Within transition-state theory on optB88-vdW//r2SCAN+rVV10 (no better than guessing on published processes), the initial uptake of bis(ethylcyclopentadienyl)ruthenium after the inhibitor acetylacetone (enol) (100 Pa; a layer with a one-molecule gap in each cell wherever it stays) on clean Ru(0001) versus hydroxylated monoclinic ZrO2(-111) with bridging OH at 4.5 per nm² (precursor at 10 Pa) (remark: r2SCAN+rVV10 missed its lab check on sticking probabilities; first steps on ideal surfaces, not a film's selectivity; this approach missed its lab check on selectivity; uptake on Ru(0001) may be too high; uptake on ZrO2 may be too low) is found to have a log10 of the uptake rate on Ru(0001) over that on ZrO2 (150 °C) of 15.5, a log10 of the uptake rate on Ru(0001) over that on ZrO2 (250 °C) of 13.0 and a log10 of the uptake rate on Ru(0001) over that on ZrO2 (350 °C) of 11.0.